When BaSrCa2P2O (#107) (uniaxial strain ε = -0.5% along [001]) is calculated with HISS (remark: without LO-TO splitting), the top optical phonon is 396 cm-1.

We ran HISS+SOC on InAl2GaAs2Sb2 (#6) (biaxially strained by +0.75% in the (010) plane) and found that its calculated smallest direct gap is 0.865 eV, its energy relative to the unstrained cell is 1.299 meV/atom and its mean in-plane stress, positive in tension is 1.029 GPa.

We ran HSE06 on Ba4SiGeO8 (Pmn21) and found that its calculated band gap is 6.07 eV.

When Te5Se3O18 (R3) is calculated with rVV10, the shear modulus (Hill average) is 23.39 GPa, the Young's modulus (Hill average) is 60.52 GPa, the highest zone-centre vibration of the computed cell is 727.1 cm⁻¹, the energy of mixing from Te4O9 and Se4O9 in the R-3 structure is -25.71 meV/atom and the Poisson's ratio (Hill average) is 0.294.

When ordered Cd0.5Hg0.5S (#122) is calculated with r2SCAN, the shear modulus (Hill average) is 15.84 GPa, the Young's modulus (Hill average) is 43.65 GPa, the elastic constant C11 is 70.59 GPa, the elastic constant C12 is 53.88 GPa and the elastic constant C13 is 54.11 GPa.

We ran r2SCAN on NiGe2 (Pnnm) and found that its energy of formation is -0.07 eV/atom.

When Zr4NiPd intermetallic (#97) is calculated with r2SCAN (remark: without LO-TO splitting), the top optical phonon is 223 cm-1.

When the scandium tin oxide Sc3SnO (#221) is calculated with AM05, the energy of formation is -1.61 eV/atom.

We ran PBEsol on the cesium sodium titanium telluride Cs2Na2TiTe4 (#21) and found that its calculated band gap is 1.24 eV.

We ran PBEsol on CuNbO3 (C2/m) (+3% biaxial strain in the (100) plane) (remark: doubtful) and found that its static permittivity is 18.2.

We ran HSE06 on LuTi2InC (P4/mmm) (on the lattice of ScTi2InC) (remark: without LO-TO splitting) and found that its top optical phonon is 720 cm-1.

We ran PBEsol on Mg3Ir2ZnSi2 (P3m1) and found that its bulk modulus is 126 GPa.